Co diffusion along the Σ27 (115)[1-10] symmetric tilt grain boundary in fcc Cu; r2SCAN (remark: this method missed its lab check); energy of the substitutional Co above the most stable state of Co there: 0.00 eV; energy of the pair of substitutional Co and a vacancy on Cu sites above the most stable state of Co there: 0.88 eV; energy of the Co interstitial or interstitialcy above the most stable state of Co there: 1.45 eV